Calculated properties

* zinc-blende GaP (space group F-43m), Si on Ga's site next to a vacancy of Ga, charge 0, Cs symmetry, local vibrational mode: the 3rd highest of 4: r2SCAN (remark: the ground state's spin is unsure; a nearby empty level may soften the modes too much) isotope shift of the harmonic wavenumber (³⁰Si in place of ²⁸Si at the defect's Si) -7.5 cm-1